DFT results

V10CuAg in C2/m, no. 12 by r2SCAN meta-GGA (remark: doubtful: the cell and its end members may not have kept one structure) -> E_mix (ref. V5Ag and V5Cu, both Cmmm) 8.405 meV/atom